Computed values

r²SCAN run on Cs2ZrBr5I (I4mm), +0.8% biaxial strain in the (100) plane finished: lowest optical phonon at the zone centre (negative if imaginary) = 20.88 cm⁻¹, mean electronic relative permittivity = 3.281, long-wavelength refractive index (mean over directions) = 1.812
r2SCAN+D3(BJ) run on tetradymite-type Bi2Te2Se (R-3m, rhombohedral), -1.5% uniaxial strain along [1-100] finished: lowest optical phonon at the zone centre (negative if imaginary) = 36.96 cm⁻¹
GGA-PBEsol run on Ca4AuCu (I422) finished: lowest optical phonon at the zone centre (negative if imaginary) = -42.79 cm⁻¹
GGA-PBEsol run on trigonal PbK2Se2 (P-3m1, trigonal) finished: lowest optical phonon at the zone centre (negative if imaginary) = 19.61 cm⁻¹, mean electronic relative permittivity = 7.149, long-wavelength refractive index (mean over directions) = 2.674
HSE run on cubic MnSi4 (Im-3m, cubic) (remark: doubtful) finished: lowest optical phonon at the zone centre (negative if imaginary) = 95.20 cm⁻¹
LDA+U+SOC run on MgTe (P42/mnm) finished: lowest optical phonon at the zone centre (negative if imaginary) = 10.31 cm⁻¹
PET-OMAD-S (machine-learned potential) run on rhombohedral YKS2 (R-3m, rhombohedral), +2% biaxial strain in the (11-20) plane finished: lowest optical phonon at the zone centre (negative if imaginary) = 90.09 cm⁻¹
HSE run on cubic WVNbTi (F-43m, cubic), +0.75% biaxial strain in the (001) plane finished: lowest optical phonon at the zone centre (negative if imaginary) = 142.2 cm⁻¹